First-principles data

vdW-DF3-opt2 predicts that half-Heusler TiNiSb has a magnetic moment per atom of 0.00 μB per atom. In the lab, Mg3Sb2 (P-3m1) shows a band gap of 0.82 eV (α, 298 K). HSE06 with spin-orbit coupling gives Mg3Sb2 (P-3m1) (on the r2SCAN+rVV10 structure) a calculated energy gap of 0.49 eV. r²SCAN+D3 gives Ag6Mo10O33 (P-1, No. 2) a lattice constant a of 7.506 angstrom, a b lattice parameter of 8.119 angstrom, a c of 11.222 angstrom, an interaxial angle alpha of 83.21 °, a unit-cell angle β of 77.37 ° and a unit-cell parameter γ of 74.42 °. In experiments on PrAs (Fm-3m), the formation enthalpy is -73.4 kcal/mol (NaCl structure). OFR2 gives PrAs (Fm-3m, No. 225) an enthalpy of formation of -1.66 eV atom⁻¹.